Computed values

Formula; Symmetry; System; Theory; Calculated bandgap energy [eV]
Ca5As4P4; C2/m; (010) surface plane, 6.0 Å film; GGA-PBEsol; 1.03
CaPS3; C2/m; two-dimensional crystal, 1 layer; MS-B86bl; 3.09